Calculated properties

[PBEsol] Zr3Ru3Si2Ge in P-62m, P-62m order with 50% unlike pairs: density of states within about 0.4 eV of the Fermi level = 0.472 states/eV per atom
[PET-OMAD-S+D3(BJ) (machine-learned potential)] Zn3Cd2S2Te3 in Cm, No. 8: energy of formation = -0.5 eV/atom